Calculated properties

fluorinated monoclinic ZrO2(001), with 7.5 bridging F per nm², after replacing 1.9 O per nm² by 2 F each, reaction O(surface) + F2(g) → 2 F(surface) + 1/2 O2(g), 1.07 nm² cell
functional: r2SCAN+rVV10
remark: not checked against measurements; a rebuilt layer, which a real surface needn't reach
average ΔE of reaction over the coverage range from zero to the present coverage: -4.96 eV

a-GeSe, one He atom, at one cell's lowest site, centred 3.56 Å from the nearest atom of the undisturbed glass, closest contact He to Se 3.56 Å
functional: rev-vdW-DF2 on r2SCAN+rVV10 geometries
remark: not checked against measurements; a learned potential made the glass
solution energy E_sol (gas-phase reference, negative = bound): -0.04 eV

α-Al2O3 (R-3c), Ca on Al's site next to F on O's site, charge -1, spin 1/2, about C1 symmetry, nucleus: Al with 5 O at 1.83 to 2.03 Å, with the most spin
functional: HSE06
remark: this charge is never the stable one; the isotropic part lacks core polarization
isotropic ²⁷Al HFCC: 763 MHz
axial part b of the aluminum-27 hyperfine interaction (A∥ = A_iso + 2b): 29.7 MHz

hexagonal C1 Si1 (P63mc), Si recoil, 4H polytype, on one of the polytype's inequivalent sites, bonded to 4 C, 192-atom cell at 0 K, kicked about 3° off [11-20], 37° from pointing at a bonded neighbour, on a line that passes 0.2 Å from the Si atom 3.1 Å ahead
functional: r2SCAN molecular dynamics
remark: not checked against measurements; from the kinematics of one head-on collision with a free atom
threshold Xe ion energy for any lasting displacement damage: 92.7 eV
electron beam energy threshold for any lasting displacement damage: 471 keV

polar orthorhombic HfO2 (Pca21), defect pair of nitrogen incorporated on the oxygen sublattice and titanium incorporated on the hafnium sublattice, charge 0, spin 1/2, on the O site with 3 Hf at a mean 2.10 Å, about C1 symmetry, nucleus: N with 1 Ti at 1.94 Å and 2 Hf at 2.26 Å, part of the defect and with the most spin
functional: HSE06
remark: this charge is never the stable one; the electron may be partly the host's own
nitrogen-14 hyperfine interaction tensor eigenvalue closest to zero: -15.4 MHz
¹⁴N HFC principal value A_ii (second largest in magnitude): -15.6 MHz
¹⁴N hyperfine A-tensor eigenvalue with the largest absolute value: 95.1 MHz
core contribution to A_iso(¹⁴N): -38.8 MHz

gaseous SnCl3(OtBu), name: (tert-butoxo)trichlorotin
functional: binary-encounter-Bethe (BEB) theory on G0W0 levels//ωB97X-D3(BJ)
remark: not checked against measurements
electron-impact ionization rate constant (Maxwellian EEDF, T_e = 2 eV): 3.7e-16 m³/s
electron-impact ionization rate constant (Maxwellian EEDF, T_e = 3 eV): 3.9e-15 m³/s
electron-impact ionization rate constant (Maxwellian EEDF, T_e = 5 eV): 3e-14 m³/s
electron-impact ionization rate constant (Maxwellian EEDF, T_e = 10 eV): 1.7e-13 m³/s

2,3-dimethylbutadiene (dmbd) ligand-loss step Ru(dmbd)(CO)3* → Ru(CO)3* + dmbd* on Ru(0001) precovered with 7.5 NH per nm², 1.59 nm² cell, dmbd: 2,3-dimethylbutadiene
functional: optB88-vdW//rev-vdW-DF2
remark: the same calculation in rev-vdW-DF2 missed its lab check on clean surfaces' barriers; a ligand is bound by another atom than usual; the layer has a lower arrangement that the search missed; a lower path may have been missed; only an estimate, as no saddle converged
forward activation barrier from the adsorbed reactant: 1.09 eV

beta-Si3N4, interstitial tantalum, net spin 2 μB at charge +1 and 1 μB at charge 0
functional: HISS
remark: such values missed their lab check
reorganization energy in charge state +1, from the optimized geometry of charge state 0: 0.67 eV
S (q = +1, from the q = 0 geometry): 9.2
effective harmonic phonon energy of the q = +1 potential energy curve in the +1/0 configuration coordinate diagram: 62 meV
reorganization energy in charge state 0, from the optimized geometry of charge state +1: 0.62 eV
S (q = 0, from the q = +1 geometry): 8.7
effective harmonic phonon energy of the q = 0 potential energy curve in the +1/0 configuration coordinate diagram: 58 meV

Si(OSiH3)(OH)2-OSiH3 cluster model of SiO2 in the second intermediate state of silicon–oxygen bond scission by HF2⁻ in water, 4 further explicit waters, etchant at 1 mol/L, associative path; at this point: adduct
functional: B3LYP-D4/C-PCM
silicon–oxygen separation along the bond to the leaving group: 1.875 Å
Si–F distance to the incoming group: 1.707 Å
angle θ between the newly formed bond and the bond to the leaving group (LG): 178 degrees

Al(N(CH3)2)Cl adsorbed on Al/Cu-terminated η2-CuAl(001) (axes b < c < a)
functional: optB88-vdW//rev-vdW-DF2
remark: the same calculation in rev-vdW-DF2 missed its lab check
E_f [Al(s)/CH4(g)/NH3(g)/HCl(g)/H2(g) references]: -1.69 eV

low-cristobalite SiO2(101) (single-silanol coverage: 4.9 nm⁻²), band of the bend of OH bonded to Si (mixed with the Si-O stretch of OH bonded to Si; motion of the slab's own bonds; the 3rd highest in wavenumber of 4 such; one mode per cell) at the reacting site after the step O-Ru(C5H5)* + HCOOH → O-Ru(O2CH)* + CpH (earlier: RuCp2 binds at O-H and loses Cp as CpH), 1.6 nm² cell
functional: rev-vdW-DF2
remark: not checked against measurements; the product may have lower forms
IR intensity per cell with the field normal to the surface: 1.8 km/mol

reaction NiCp(NO)* → Ni(Cp)* + NO* on Ni/Si-terminated NiSi(111) precovered with 2.6 N(CH3)2 per nm², 1.16 nm² cell
functional: rev-vdW-DF2
remark: the layer rearranges into a higher form than its reference, and a lower one may exist
d(Ni–N) at the transition state for the bond being cleaved: 2.41 Å
magnitude of the imaginary frequency at the transition state in the rigid-slab approximation: 162 1/cm
transition-state net Bader charge of the adsorbate: -2.00 e
ΔE_ZPE‡ for the forward reaction: -0.04 eV

SiFI* → SiI* + F* on the Si-terminated Mo5Si3(110) surface
functional: harmonic transition-state theory on RPBE//rev-vdW-DF2
200 °C forward rate constant, log10(k/s⁻¹): 3.6
300 °C forward rate constant, log10(k/s⁻¹): 5.1
400 °C forward rate constant, log10(k/s⁻¹): 6.2
base-10 logarithm of the per-site reverse rate constant in s⁻¹ at 300 °C and unit coverages: 7.3

N vacancy near the pseudomorphic Al0.5Ga0.5N/GaN(0001) interface, 1.5 Å into the Al0.5Ga0.5N from interface 2, the N face, (000-1), of GaN against Al0.5Ga0.5N, at a site bonded to 2 Al + 2 Ga, Fermi level at the VBM of GaN, against N2 molecules
functional: HSE06
remark: one site in one model; not checked against measurements
formation energy, charge state +3: 1.02 eV
formation energy, charge state +2: 1.50 eV
formation energy, charge state +1: 1.89 eV
formation energy, charge state 0: 5.08 eV
formation energy, charge state -1: 8.51 eV

individual Zn adatom at the Au(111) B-step with triangular microfacets
functional: PBEsol
remark: the same calculation in r2SCAN+rVV10 missed its lab check on barriers
upper-terrace surface diffusion activation energy, hop mechanism: 0.118 eV
edge-diffusion activation barrier at the lower step edge (hop mechanism): 0.153 eV
step-edge crossing barrier for a downward hop, referenced to the adatom at the upper edge: 0.168 eV
saddle-point energy for hopping down the step relative to the terrace-diffusion saddle point: -0.035 eV
push-out barrier for step descent, from the upper edge: 0.174 eV
Ehrlich–Schwöbel barrier via atomic exchange (saddle-point energy at the step minus that on the terrace): -0.029 eV

Si (001) (2×1 phase, H-capped elsewhere), band of the Si-Ge stretch of GeH3 bonded to Si (mixed with the motion of the slab's own bonds; one mode per cell) at the reacting site after the step Ge2H6(g) → GeH3* + GeH3* (at the two atoms of one dimer (bare Si and bare Ge)), 2.4 nm² cell
functional: r2SCAN+rVV10
remark: the product may have lower forms
average bond length for the stretching mode: 2.371 Å
bond-parallel Cartesian force constant k_∥ between the two bonded atoms: 8.7 eV/Å²